Sn2Mg2Sr (space group P4/nmm)
functional: r2SCAN meta-GGA
⟨ε_2^inter⟩ (800–2500 nm): 8.3